Simulation summary

α-cristobalite SiO2(101) with 4.9 single silanols per nm², reaction O-H* + SiH3Cl → O-SiH3* + HCl (first ligand exchange), 1.63 nm² cell by transition-state theory on HSE06-D3(BJ)//r2SCAN+rVV10 with a CCSD(T) cluster correction (remark: r2SCAN+rVV10 missed its lab check on barriers) => log10 of the rate constant (s⁻¹) for reaction from the adsorbed state at 300 °C 3.9, log10 of the rate constant (s⁻¹) for reaction from the adsorbed state at 400 °C 5.0
otherwise H-covered AlN(0001)-(2×2) N-adatom surface, reaction C2H5* + H* → C2H6(g) (recombinative desorption) at an adatom and the nearest rest atom (N-C2H5 and Al-H), cell cross-section 1.00 nm² parallel to the surface by transition-state theory on RPBE//r2SCAN+rVV10 (remark: r2SCAN+rVV10 missed its lab check on barriers; a lower path may exist) => log₁₀ of the first-order rate constant for barrier crossing at 1100 °C, in s⁻¹ 2.8, log₁₀ of the first-order rate constant for barrier crossing at 1350 °C, in s⁻¹ 4.8, log₁₀ of the first-order rate constant for barrier crossing at 1600 °C, in s⁻¹ 6.3
otherwise clean Ge(001)-2×1, reaction Si2H5* → SiH2* + SiH3* (decomposition of an adsorbed fragment; the group's SiH3 moves to a surface Ge atom that is bonded to its site, and its Si atom bonds to a surface Ge atom that is bonded to its site) at neighbouring atoms of two dimers in one row (Ge-Si2H5 and Ge-H), 2.56 nm² cell by transition-state theory on rev-vdW-DF2//r2SCAN+rVV10 (remark: r2SCAN+rVV10 missed its lab check on barriers; a state with two lone dangling bonds may have a lower, spin-polarized form) => log₁₀ of the first-order rate constant for barrier crossing at 300 °C, in s⁻¹ 8.2, log₁₀ of the first-order rate constant for barrier crossing at 400 °C, in s⁻¹ 8.9, log₁₀ of the first-order rate constant for barrier crossing at 500 °C, in s⁻¹ 9.4
(111)-oriented bixbyite In2O3 with a clean surface, ligand transfer O* + TaF5 → O-TaF4* + F*, which hands F to a top In atom (originally bonded to 5 O), simulation cell with a 1.78 nm² cross-section parallel to the surface by transition-state theory on rev-vdW-DF2//r2SCAN+rVV10 (remark: not checked against measurements; a higher saddle may lie on the way; the barrier may be largely the molecule's release from another site; the ligand ends on another atom) => log10 of the rate constant (s⁻¹) from the adsorbed state at 150 °C 2.4, log10 of the rate constant (s⁻¹) from the adsorbed state at 250 °C 4.5, log10 of the rate constant (s⁻¹) from the adsorbed state at 350 °C 6.0
β-Si3N4(0001) with 6.0 × 10¹⁴ NH2/cm² and 6.0 × 10¹⁴ NH/cm², etch step (*N)2(*NH)SiCl + HF(g) → (*N)2SiClF···*NH2 (HF adding across the Si-N back bond (to *NH)), computational cell spanning 1.50 nm² in the surface plane by transition-state theory on HSE06-D3(BJ)//r2SCAN+rVV10 with a ωB97M-V cluster correction (remark: r2SCAN+rVV10 missed its lab check on barriers; a higher saddle may lie on the way) => log10 of the rate constant in s⁻¹ for reaction from the adsorbed state at 25 °C -17.2, log10 of the rate constant in s⁻¹ for reaction from the adsorbed state at 250 °C -4.5, log10 of the rate constant in s⁻¹ for reaction from the adsorbed state at 600 °C 2.3